Computed values

compound  symmetry  functional  theoretical band gap [eV]
Sc2TaCo  Imm2  r2SCAN-L  0.00
In2Al5P5As2  R3m  MS1  1.51